DFT results

ordered Hf$_{0.5}$Ti$_{0.5}$Sn$_{0.5}$Si$_{0.5}$O$_4$ (I$\bar{4}$m2), pressure: 16 GPa | r²SCAN | calculated smallest valence-to-conduction band gap at the same k-point: 3.577 eV
ordered Sn$_{0.25}$Si$_{0.75}$O$_2$ (C2), +0.5% [001] uniaxial strain | DFT-LDA | V/N: 14.4 Å3/atom
α-quartz-type carbon dioxide | GW (G0W0 from PBEsol) | calculated band gap: 9.05 eV
Hf$_3$ScTi$_4$Si$_8$ (Pm) | PET-OMat-S (machine-learned potential) | bulk modulus B$_0$: 142 GPa